| Crystal | Space group | Case | Functional | Remark | Result |
|---|---|---|---|---|---|
| TiTa2Ge2 | #127 | - | DFT-PBEsol | - | volume 16.0 Å³/atom |
| YScC3N6 | #8 | - | PBE0 | - | onset of strong absorption (10 per μm) 4.968 eV; reflectance at 589 nm 13.09 %; refractive index at 589 nm 2.134; extinction coefficient at 589 nm 0.000; refractive index at 193 nm 2.533; extinction coefficient at 193 nm 0.988 |
| ZnPo | Fm-3m | - | GAM | - | bulk modulus 30 GPa |
| GaAl2Sb3 | #156 | P3m1 order with 33% unlike pairs | DFT-HSE06 | - | volume 29.2 Å³/atom |
| Sr3PtAl2InSn2 | #38 | - | DFT-r2SCAN | - | formation energy -0.66 eV/atom |
| In6Te2Se3S | P3m1 | - | rev-vdW-DF2 | without LO-TO splitting | highest zone-center phonon 234 cm-1 |
| In4NPAs2 | #156 | at 1 GPa | DFT-PBEsol | - | density of states within about 0.2 eV of the Fermi level 0.105 states/eV per atom |
| HfTi4C5 | #166 | - | optB88-vdW | doubtful: it includes the strain energy of another functional's geometry | formation energy -1.03 eV/atom |